DFT results

[isotropic Eliashberg theory in r2SCAN] Hf4AlC2 [Cmcm]: Tc (isotropic Migdal–Eliashberg) = 0.1 K